1. orthorhombic Mn₂Cd₅Ga (Pbam, orthorhombic): PBEsol mean atomic volume 18 Å3/atom
2. rhombohedral Cd₃Zn₂Se₃Te₂ (R3m, rhombohedral), pressurized to 2 GPa: PBEsol mean atomic volume 22 Å3/atom